Simulation summary

D023 zirconium trialuminide; vdW-DF3-opt2; lattice constant a: 4.000 Å; lattice constant c: 17.264 Å [experiment: a = 4.02, c = 17.32 Å (DO23)]